r2SCAN predicts that Al₂GaIn₂Sb₅ in I-4m2 has a mean electron effective mass of 0.05 electron masses. HSE06 predicts that Zn₂Mg₃PbSe₆ in Cm has a mean electron effective mass of 1.54 electron masses. BEEF-vdW predicts that ScTeBr in C2/m has a mean electron effective mass of 1.44 electron masses. r2SCAN gives CdMgZnS3 in Cc a mean electron effective mass of 0.22 electron masses. LDA predicts that Al₆Mn₃V₂Nb in Imm2 (remark: doubtful: the gap is so narrow that the bands may be inverted) has a mean electron effective mass of 0.65 electron masses. HSE06 gives GaNaSSe in I2₁2₁2₁ a mean electron effective mass of 0.26 electron masses. PBEsol gives GaKMg₂S₄ in I-42m a mean electron effective mass of 0.25 electron masses. SCAN+rVV10 predicts that Sc2GeSb2Te7 in P-3m1 has a mean electron effective mass of 0.68 electron masses. PBEsol predicts that MgH2CdO2Cl2 in P3m1 has a mean electron effective mass of 0.38 electron masses. SG4 predicts that Ga₂AgLiS₄ in I-4 has a mean electron effective mass of 0.23 electron masses. BEEF-vdW gives SnGeSSe in Pmmn (remark: doubtful: it relaxed to a cell whose proportions differ from the given one's by over 8%) a mean electron effective mass of 0.20 electron masses. LDA predicts that K2Li2SnTe4 in Fmm2 has a mean electron effective mass of 0.45 electron masses. r2SCAN gives AlGaPbS₄ in P4/nbm a mean electron effective mass of 0.24 electron masses. r2SCAN predicts that Cd2GeSiP4 in I-4 has a mean electron effective mass of 0.26 electron masses. optB88-vdW predicts that ScInS2 in R-3m has a mean electron effective mass of 0.96 electron masses. rSCAN predicts that CaPbCl4 in P4/mmm has a mean electron effective mass of 0.44 electron masses. PBEsol gives HgGeCl₆ in R-3 a mean electron effective mass of 0.38 electron masses. r²SCAN+SOC predicts that Fr₂AsCl₅ in I4mm (remark: doubtful) has a mean electron effective mass of 1.84 electron masses. rMS-RPBEl gives InGaAl3P5 in Imm2 (remark: doubtful) a mean electron effective mass of 0.35 electron masses. r2SCAN gives Pb2SbAsO4I2 in Amm2 (remark: doubtful: two programs disagree under PBEsol) a mean electron effective mass of 0.37 electron masses. r2SCAN predicts that GaIn₃Au₄Hf₄ in P-43m has a mean electron effective mass of 0.37 electron masses. r²SCAN+SOC gives kesterite ZnAg₂SiS₄ a mean electron effective mass of 0.22 electron masses. LDA gives CaGe₂Te₃ in Immm (remark: doubtful) a mean electron effective mass of 0.11 electron masses. optB86b-vdW gives FrCsTiCl6 in F-43m a mean electron effective mass of 2.67 electron masses. PBEsol gives In₃Sc₄N₇ in R-3m a mean electron effective mass of 0.38 electron masses. optB86b-vdW gives AlGa₄N₅ in R3m a mean electron effective mass of 0.19 electron masses. PBEsol gives MgPb₃GeTe₅ in R3m (remark: doubtful) a mean electron effective mass of 0.15 electron masses. LDA gives BaCsCO₃F in P-6m2 a mean electron effective mass of 0.53 electron masses. HSE06+D3(BJ) predicts that HfTiSnS6 in R3 has a mean electron effective mass of 0.71 electron masses. PBEsol gives AlYSbAsO₈ in I-4m2 a mean electron effective mass of 0.35 electron masses. r2SCAN predicts that MgGaAlS2Te2 in P1 (remark: doubtful: two programs disagree under PBEsol) has a mean electron effective mass of 0.52 electron masses. r2SCAN gives BaPtF6 in R-3m (remark: doubtful) a mean electron effective mass of 1.65 electron masses.